DFT results

* Y2NiSi3 (space group P6/mmm), neutral B interstitial, 24-atom cell, from the pure elements: hybrid DFT (HSE06) (remark: doubtful: it includes the strain energy of another functional's geometry) formation enthalpy 1.50 eV
* auricupride (AuCu3), vanadium on the copper site, 1 in 24: hybrid DFT (HSE06) average DOS within approximately ±0.4 eV of the Fermi level 0.246 states/eV per atom, near-E_F spin polarization 3.07 %, largest on-site spin moment 2.550 μ_B
* ordered ZnS0.5Te0.5 (11-20) surface (space group R3m), 6.1 Å film: DFT (LDA) (remark: doubtful: it includes the strain energy of another functional's geometry) E_surf 0.42 J/m2
* AgCuSn (100) surface (space group I4/mmm), 8.2 Å film: DFT (PBEsol) mean nearest-neighbor separation 2.626 Å, film thickness t from the outermost nuclear positions 7.249 Å, closest atom–atom distance 2.576 Å
* Hf3Ti2S4Se6, Nb substituting for Ti (next to 1 S and 5 Se) in a sheet, 1 in 4: hybrid DFT (HSE06) calculated largest gap near E_F 0.378 eV, calculated highest occupied to lowest unoccupied eigenvalue gap 0.000 eV
* MoNiCu2 (space group P4mm), (110) surface, 3.7 Å film: HSE12s (remark: doubtful: it includes the strain energy of another functional's geometry) E_surf 1.90 J/m2
* WPt3 (space group Pmmn): hybrid DFT (HSE06) (remark: doubtful: it includes the strain energy of another functional's geometry) E_f -0.34 eV/atom
* BeCd3S4 (space group P-43m), selenium on the sulfur site, 1 in 16: PET-OMat-S (machine-learned potential) ΔE_sub 0.19 eV
* Ga5AlP2Sb4 (space group P1), neutral gallium monovacancy (site 1 of 3), 24-atom cell, from the pure elements: DFT (r2SCAN) formation enthalpy 2.73 eV
* La2GaN3 (space group C2/c), (001) surface, 5.9 Å film: DFT (LDA) (remark: doubtful: it includes the strain energy of another functional's geometry) E_surf 1.50 J/m2
* barium triselenide (001) surface (space group Cmcm), 11.7 Å film: DFT (LDA) (remark: doubtful: it includes the strain energy of another functional's geometry) E_surf 0.32 J/m2
* ordered GaTe0.375Se0.625 (space group P3m1): r2SCAN+D3(BJ) E_f -0.55 eV/atom